Simulation summary

Compound	Symmetry	Method	Result	expt.
CuSn4	Ccce	r²SCAN	density 7.460 g/cm³; mean distance to the nearest neighbour 2.775 Å; lattice constant a 6.318 Å; lattice constant b 12.01 Å; lattice constant c 6.318 Å; mean distance from Cu to its 8 nearest neighbours 2.779 Å	-
In2O3	C2/m	r²SCAN	density 7.486 g/cm³; mean distance to the nearest neighbour 2.139 Å; lattice constant a 13.70 Å; lattice constant b 3.310 Å; lattice constant c 8.315 Å; β of the conventional cell 101.5 °	In2O3 (cubic, Ia-3): density 7.18 g/cm³ (298 K)
ordered Al0.5In0.5N	P4/mmm	HSE	density 6.625 g/cm³; mean distance to the nearest neighbour 2.199 Å; mean distance from In to its 6 nearest neighbours 2.200 Å; mean distance from Al to its 6 nearest neighbours 2.200 Å	-
CaRu2SO5	Cm	GGA-PBEsol	density 4.885 g/cm³; mean distance to the nearest neighbour 2.012 Å; lattice constant a 5.332 Å; lattice constant b 9.236 Å; lattice constant c 4.944 Å; β of the conventional cell 98.44 °	-
Sn4Cd3HgS8	P-3m1	r²SCAN	density 5.105 g/cm³; mean distance to the nearest neighbour 2.846 Å; lattice constant a 7.291 Å; lattice constant c 8.967 Å; mean distance from Hg to its 12 nearest neighbours 3.652 Å; mean distance from Cd to its 12 nearest neighbours 3.652 Å	-
Pb4At7I	Cm	r2SCAN+rVV10	density 7.575 g/cm³; mean distance to the nearest neighbour 3.295 Å; lattice constant a 30.08 Å; lattice constant b 4.601 Å; lattice constant c 7.969 Å; β of the conventional cell 105.4 °	-
Ti3WO8	P2	r²SCAN	density 5.947 g/cm³; mean distance to the nearest neighbour 1.921 Å; lattice constant a 4.584 Å; lattice constant b 5.562 Å; lattice constant c 4.988 Å; β of the conventional cell 90.53 °	-
FrAg3S2	P-3m1	HSE	density 4.906 g/cm³; mean distance to the nearest neighbour 2.625 Å; lattice constant a 6.027 Å; lattice constant c 6.572 Å; mean distance from Ag to its 2 nearest neighbours 2.379 Å	-
Cu2Ag4ZnO8	I4/mmm	r²SCAN	density 5.813 g/cm³; mean distance to the nearest neighbour 1.951 Å; lattice constant a 6.593 Å; lattice constant c 9.883 Å; mean distance from Cu to its 4 nearest neighbours 1.873 Å; mean distance from Ag to its 4 nearest neighbours 2.066 Å	-
NaLiH6Si4O12	Cc	r²SCAN	density 2.270 g/cm³; mean distance to the nearest neighbour 1.392 Å; lattice constant a 7.028 Å; lattice constant b 18.18 Å; lattice constant c 8.517 Å; β of the conventional cell 113.8 °	-
Zr2WCr3	R-3m	r²SCAN	density 9.131 g/cm³; mean distance to the nearest neighbour 2.701 Å; lattice constant a 5.099 Å; lattice constant c 12.65 Å; mean distance from Cr to its 6 nearest neighbours 2.557 Å	-
HfSnTaSe6	R3	r2SCAN+D3(BJ)	density 6.953 g/cm³; mean distance to the nearest neighbour 2.616 Å; lattice constant a 6.555 Å; lattice constant c 18.33 Å; mean distance from Hf to its 6 nearest neighbours 2.665 Å; mean distance from Sn to its 6 nearest neighbours 2.763 Å	-
Hf2ZrS5Te	P1	HSE06+D3	density 5.481 g/cm³; mean distance to the nearest neighbour 2.570 Å; lattice constant a 6.373 Å; lattice constant b 6.379 Å; lattice constant c 7.319 Å; mean distance from Hf to its 6 nearest neighbours 2.590 Å	-
Al2SeSCl2	Pm	HSE06+D3	density 2.579 g/cm³; mean distance to the nearest neighbour 2.171 Å; mean distance from S to its 3 nearest neighbours 2.309 Å; mean distance from Se to its 3 nearest neighbours 2.421 Å	-
Rb2Li4Br5Cl	C2	HSE	density 3.229 g/cm³; mean distance to the nearest neighbour 2.693 Å; lattice constant a 7.092 Å; lattice constant b 13.34 Å; lattice constant c 7.092 Å; β of the conventional cell 103.7 °	-
BaPb4Te2S3	Imm2	HSE	density 7.041 g/cm³; mean distance to the nearest neighbour 3.079 Å; lattice constant a 4.445 Å; lattice constant b 6.290 Å; lattice constant c 22.22 Å; mean distance from Te to its 6 nearest neighbours 3.215 Å	-